DFT results

We ran PET-MAD-S 1.6 (machine-learned potential) on fergusonite YNbO4 [C2/c] (+1.12% shear strain between [100] and [010]) and found that its energy relative to the unstrained cell is 0.292 meV/atom and its shear stress is 0.645 GPa.
When Li14P2N6O3 [P-3] (+1.2% biaxial strain in the (0001) plane) is calculated with PBEsol, the energy relative to the unstrained cell is 1.207 meV/atom and the mean in-plane stress, positive in tension is 2.249 GPa.